{"compound": "monoclinic Hg₂SeBrCl", "space_group": "#12", "method": "r2SCAN+rVV10 shifted to the HSE06 gap", "refractive index extrapolated to infinite wavelength": 2.32, "electronic dielectric constant": 5.40, "index of refraction n for 589 nm light": 2.53, "static electronic birefringence": 0.252, "589 nm birefringence": 0.435, "direct absorption edge (α = 1 μm⁻¹) [eV]": 2.53}
{"compound": "monoclinic CsNiS₃C₃N₃", "space_group": "#14", "method": "r2SCAN shifted to the HSE06 gap", "refractive index extrapolated to infinite wavelength": 1.86, "electronic dielectric constant": 3.45, "index of refraction n for 589 nm light": 1.91, "static electronic birefringence": 0.281, "589 nm birefringence": 0.313, "reciprocal dispersive power": 20}
{"compound": "rhombohedral P₄O₉", "space_group": "#167", "method": "r2SCAN+rVV10 shifted to the HSE06 gap", "refractive index extrapolated to infinite wavelength": 1.67, "electronic dielectric constant": 2.80, "index of refraction n for 589 nm light": 1.69, "static electronic birefringence": 0.041, "589 nm birefringence": 0.044, "reciprocal dispersive power": 60}
{"compound": "Li2CuIBr2", "space_group": "Cmc21", "method": "r2SCAN+rVV10 shifted to the HSE06 gap", "refractive index extrapolated to infinite wavelength": 1.85, "electronic dielectric constant": 3.41, "index of refraction n for 589 nm light": 1.89, "static electronic birefringence": 0.037, "589 nm birefringence": 0.043, "reciprocal dispersive power": 29}
{"compound": "trigonal TmCaKBr₆", "space_group": "#163", "method": "r2SCAN+rVV10 shifted to the HSE06 gap", "refractive index extrapolated to infinite wavelength": 1.74, "electronic dielectric constant": 3.02, "index of refraction n for 589 nm light": 1.77, "static electronic birefringence": 0.011, "589 nm birefringence": 0.012, "reciprocal dispersive power": 34}
{"compound": "warwickite MgScO₄B", "method": "r2SCAN shifted to the HSE06 gap", "refractive index extrapolated to infinite wavelength": 1.77, "electronic dielectric constant": 3.13, "index of refraction n for 589 nm light": 1.79, "static electronic birefringence": 0.016, "589 nm birefringence": 0.017, "reciprocal dispersive power": 54}
{"compound": "triclinic CaRb₃F₆", "space_group": "#2", "method": "r2SCAN shifted to the HSE06 gap", "refractive index extrapolated to infinite wavelength": 1.51, "electronic dielectric constant": 2.29, "index of refraction n for 589 nm light": 1.62, "static electronic birefringence": 0.311, "589 nm birefringence": 0.565, "direct absorption edge (α = 1 μm⁻¹) [eV]": 2.62}
{"compound": "cubic IrK₂RbH₆", "space_group": "#225", "method": "r2SCAN shifted to the HSE06 gap + SOC", "refractive index extrapolated to infinite wavelength": 1.79, "electronic dielectric constant": 3.21, "index of refraction n for 589 nm light": 1.83, "reciprocal dispersive power": 29, "direct absorption edge (α = 1 μm⁻¹) [eV]": 5.17, "calculated absorption onset relative to the band gap [eV]": 0.77}
{"compound": "monoclinic Sr₂Rb₂TeO₆", "space_group": "#12", "method": "r2SCAN shifted to the HSE06 gap", "refractive index extrapolated to infinite wavelength": 1.70, "electronic dielectric constant": 2.87, "index of refraction n for 589 nm light": 1.72, "static electronic birefringence": 0.036, "589 nm birefringence": 0.038, "reciprocal dispersive power": 40}
{"compound": "monoclinic FePb₂O₂BrCl", "space_group": "#8", "method": "r2SCAN+U+rVV10 shifted to the HSE06 gap", "refractive index extrapolated to infinite wavelength": 2.23, "electronic dielectric constant": 4.97, "index of refraction n for 589 nm light": 2.32, "static electronic birefringence": 0.088, "589 nm birefringence": 0.106, "reciprocal dispersive power": 17}
{"compound": "Cs2HfMo3O12", "space_group": "C2/c", "method": "r2SCAN shifted to the HSE06 gap", "refractive index extrapolated to infinite wavelength": 1.84, "electronic dielectric constant": 3.37, "index of refraction n for 589 nm light": 1.88, "static electronic birefringence": 0.057, "589 nm birefringence": 0.061, "reciprocal dispersive power": 30}
{"compound": "Ruddlesden–Popper SnCs₂I₂Cl₂", "space_group": "#139", "method": "r2SCAN+rVV10 shifted to the HSE06 gap", "refractive index extrapolated to infinite wavelength": 2.06, "electronic dielectric constant": 4.23, "index of refraction n for 589 nm light": 2.47, "static electronic birefringence": 0.036, "589 nm birefringence": 0.374, "direct absorption edge (α = 1 μm⁻¹) [eV]": 2.02}
{"compound": "rhombohedral GaIn₂LaBr₆", "space_group": "#146", "method": "r2SCAN+rVV10 shifted to the HSE06 gap", "refractive index extrapolated to infinite wavelength": 2.09, "electronic dielectric constant": 4.38, "index of refraction n for 589 nm light": 2.19, "static electronic birefringence": 0.055, "589 nm birefringence": 0.062, "reciprocal dispersive power": 14}
{"compound": "BaAl2As2", "space_group": "P21/c", "method": "r2SCAN+rVV10 shifted to the HSE06 gap", "refractive index extrapolated to infinite wavelength": 3.19, "electronic dielectric constant": 10.2, "index of refraction n for 589 nm light": 3.96, "static electronic birefringence": 0.126, "589 nm birefringence": 0.345, "direct absorption edge (α = 1 μm⁻¹) [eV]": 1.78}
{"compound": "monoclinic AuLiCl₄", "space_group": "#15", "method": "r2SCAN+rVV10 shifted to the HSE06 gap", "refractive index extrapolated to infinite wavelength": 2.07, "electronic dielectric constant": 4.27, "index of refraction n for 589 nm light": 2.20, "static electronic birefringence": 0.325, "589 nm birefringence": 0.402, "direct absorption edge (α = 1 μm⁻¹) [eV]": 2.81}
{"compound": "AgIrS2", "space_group": "P63/mmc", "method": "r2SCAN shifted to the HSE06 gap", "refractive index extrapolated to infinite wavelength": 3.09, "electronic dielectric constant": 9.55, "index of refraction n for 589 nm light": 3.75, "static electronic birefringence": 0.004, "589 nm birefringence": 0.675, "direct absorption edge (α = 1 μm⁻¹) [eV]": 2.12}
{"compound": "tetragonal KAtCl₄", "space_group": "#140", "method": "r2SCAN+rVV10 shifted to the HSE06 gap", "refractive index extrapolated to infinite wavelength": 1.97, "electronic dielectric constant": 3.87, "index of refraction n for 589 nm light": 2.06, "static electronic birefringence": 0.243, "589 nm birefringence": 0.287, "reciprocal dispersive power": 14}
{"compound": "orthorhombic AgTbBaTe₃", "space_group": "#63", "method": "r2SCAN+rVV10 shifted to the HSE06 gap", "refractive index extrapolated to infinite wavelength": 2.83, "electronic dielectric constant": 7.99, "index of refraction n for 589 nm light": 3.21, "static electronic birefringence": 0.070, "589 nm birefringence": 0.025, "direct absorption edge (α = 1 μm⁻¹) [eV]": 1.72}
{"compound": "Na2Pb3ThSe6", "space_group": "C2/m", "method": "r2SCAN shifted to the HSE06 gap + SOC", "refractive index extrapolated to infinite wavelength": 2.99, "electronic dielectric constant": 8.95, "index of refraction n for 589 nm light": 3.53, "static electronic birefringence": 0.125, "589 nm birefringence": 0.154, "direct absorption edge (α = 1 μm⁻¹) [eV]": 1.95}
{"compound": "rhombohedral V₃Tl₂RbF₁₂", "space_group": "#166", "method": "r2SCAN+U shifted to the HSE06 gap", "refractive index extrapolated to infinite wavelength": 1.60, "electronic dielectric constant": 2.56, "index of refraction n for 589 nm light": 1.62, "static electronic birefringence": 0.054, "589 nm birefringence": 0.054, "reciprocal dispersive power": 41}
{"compound": "orthorhombic Tl₂IBr₃", "space_group": "#72", "method": "r2SCAN+rVV10 shifted to the HSE06 gap", "refractive index extrapolated to infinite wavelength": 2.25, "electronic dielectric constant": 5.07, "index of refraction n for 589 nm light": 2.48, "static electronic birefringence": 0.739, "589 nm birefringence": 1.083, "direct absorption edge (α = 1 μm⁻¹) [eV]": 2.66}
{"compound": "trigonal VLiCs₂Cl₆", "space_group": "#164", "method": "r2SCAN+U+rVV10 shifted to the HSE06 gap", "refractive index extrapolated to infinite wavelength": 1.75, "electronic dielectric constant": 3.05, "index of refraction n for 589 nm light": 1.78, "static electronic birefringence": 0.018, "589 nm birefringence": 0.022, "reciprocal dispersive power": 32}
{"compound": "MgOsO4", "space_group": "Cmmm", "method": "r2SCAN shifted to the HSE06 gap", "refractive index extrapolated to infinite wavelength": 2.57, "electronic dielectric constant": 6.59, "index of refraction n for 589 nm light": 2.48, "static electronic birefringence": 0.662, "589 nm birefringence": 0.720, "direct absorption edge (α = 1 μm⁻¹) [eV]": 1.72}
{"compound": "monoclinic MoFeO₄", "space_group": "#14", "method": "r2SCAN+U shifted to the HSE06 gap", "refractive index extrapolated to infinite wavelength": 2.15, "electronic dielectric constant": 4.61, "index of refraction n for 589 nm light": 2.26, "static electronic birefringence": 0.048, "589 nm birefringence": 0.060, "direct absorption edge (α = 1 μm⁻¹) [eV]": 2.73}